Simulation summary

ordered CdTe₀.₅Se₀.₅ in P-4m2, No. 115, Se antisite on the Cd site (SeCd)
functional: r2SCAN+rVV10 with HSE06 band edges
remark: further charges may be stable
luminescence band width at 300 K for capture of an electron by the defect with charge +1: 0.38 eV

Ba2WO5 in Pnma, O vacancy, site 4a at 0 0 0
functional: HSE06
remark: further charges may be stable
spectral width of the emission at T = 300 K (h⁺ capture, initial q = +1): 0.74 eV

NaZnP in P4/nmm, C on P's site
functional: r2SCAN with HSE06 band edges
luminescence band width at 300 K for capture of an electron by the defect with charge 0: 0.35 eV

monoclinic HfO2 in P21/c, Er on Hf's site
functional: r2SCAN with HSE06 band edges
luminescence band width at 300 K for capture of an electron by the defect with charge 0: 0.62 eV